Calculated properties

Q: What does r²SCAN+rVV10 give for Au(i) in triclinic Ge4SeS3 in P-1, No. 2 (chemically ordered alloy)?
A: The nearest-neighbor Au-S distance (charge state +1) is 2.31 Å and the nearest-neighbor Au-Ge distance (charge state -1) is 2.39 Å.